- Co1 Ge1 Pd1 Si1 in Pmn2$_{1}$: PET-OMat-S (machine-learned potential) formation energy per atom -0.4 eV per atom
- Al1 In2 P3 in P$\bar{3}$m1, P3m1 order with 33% unlike pairs: PET-OMAD-S (machine-learned potential) formation energy per atom -0.1 eV per atom
- Mn1 Ni2 Pt1 in R$\bar{3}$m: vdW-DF (remark: not the ground state) formation energy per atom 0.0 eV per atom
- ordered InP$_{0.6}$Sb$_{0.4}$ in Cm: MACE-MPA-0 (machine-learned potential) formation energy per atom -0.2 eV per atom
- palladium disulfide in Pbca: PBEsol (remark: doubtful: it includes the strain energy of another functional's geometry) formation energy per atom -0.3 eV per atom; vs experiment: formation enthalpy -81.2 kJ/mol (298 K)
- In1 Sb1 Se2 Te1 in R3m: r2SCAN+rVV10 (remark: doubtful: it includes the strain energy of another functional's geometry) formation energy per atom -0.4 eV per atom
- Al1 Cu4 O8 V1 in P2/m: PBE formation energy per atom -1.2 eV per atom
- SnGeO4 in Immm: r2SCAN formation energy per atom -1.8 eV per atom
- ordered SnW$_{0.5}$Mo$_{0.5}$S$_{4}$ in Pmm2: LDA formation energy per atom -0.6 eV per atom
- Ti2PdPtGeSi in Pmm2: PBE formation energy per atom -0.8 eV per atom
- Cd2 Pb2 S5 Sn1 in R3m: PW91 formation energy per atom -0.5 eV per atom
- ordered Mg$_{0.25}$Zn$_{0.75}$S in Pm, Pm order with 33% unlike pairs: PBE+D3(BJ) (remark: doubtful: it includes the strain energy of another functional's geometry) formation energy per atom -1.0 eV per atom